First-principles data

We ran PBEsol on LaTi2NiPd in I4mm, tetragonal and found that its energy of formation is -0.34 eV per atom.

When La2Ag3Zn in Cm is calculated with AM05 (remark: doubtful: it includes the strain energy of another functional's geometry), the energy of formation is -0.30 eV per atom.

We ran HSE06 on Sr2Zn3HgAl4 in Amm2, orthorhombic and found that its energy of formation is -0.30 eV per atom.

We ran rVV10 on NiC2N2S2 in P-1, triclinic and found that its energy of formation is 0.08 eV per atom. In the lab, NiC2N2S2 (C2/m) shows a formation enthalpy of 22.8 kcal/mol, or 0.141 eV/atom (298 K).

When GaAl3As4 in Pmm2, orthorhombic is calculated with PET-MAD-S 1.6 (machine-learned potential), the energy of formation is -0.57 eV per atom.

We ran HSE06 on TiRuPtAl in P4mm, tetragonal (remark: doubtful: it includes the strain energy of another functional's geometry) and found that its energy of formation is -1.09 eV per atom.

We ran rMS-RPBEl on In3PAs2 in Imm2 and found that its energy of formation is -0.22 eV per atom.

When VNb2 in I4/mmm, tetragonal is calculated with PET-OMat-S (machine-learned potential), the energy of formation is 0.06 eV per atom.

We ran HSE06 on HgCd3S2Se2 in Pmm2 and found that its energy of formation is -0.65 eV per atom.

We ran PBEsol on BaAg2SiSeS3 in Cm, monoclinic and found that its energy of formation is -0.89 eV per atom.

When Sr2AgAuPd2Si4 in C222, orthorhombic is calculated with SevenNet-l3i5 (machine-learned potential), the energy of formation is -0.56 eV per atom.

When ZrPbO4 in I-4m2, tetragonal is calculated with LDA (remark: doubtful: it includes the strain energy of another functional's geometry), the energy of formation is -2.36 eV per atom.